## NaVSi2O6 (C2/c)
r2SCAN+U results
largest strain on taking out all its Na: 5.3 %